Computed values

formula  space group  theory  density [g/cm³]
La2CBr2  R-3m  rev-vdW-DF2  5.34